Simulation summary

freestanding ZrO2 membrane with (001) faces and 6 cation layers, derived from the tetragonal P42/nmc polymorph, reference cell for hkl: 3.6 × 3.6 × 5.2 Å, adsorbate loading per face: 2 HCl per 26 Å² by r2SCAN+rVV10 (remark: not checked against measurements) -> surface stress component parallel to the 5.08 Å lattice vector (positive = tensile) -4.10 N/m, surface stress perpendicular to the 5.08 Å cell edge (tensile positive) -4.09 N/m, shear surface stress along the 5.08 Å cell edge (absolute value) 0.29 N/m